r2SCAN on HSE06 geometries run on h-BN (P6₃/mmc), N-site C, at the measured lattice, charge 0, spin 1/2, about D3h symmetry, nucleus: B with 2 N at 1.44 Å and 1 C at 1.51 Å, 1.51 Å from the atom with the most spin, mean of 3 alike (remark: in a test radical the isotropic part was over 25% off the all-electron value) finished: isotropic ¹¹B hyperfine coupling a = -20.9 MHz, axial ¹¹B hyperfine coupling b (A∥ = a + 2b) = -1.99 MHz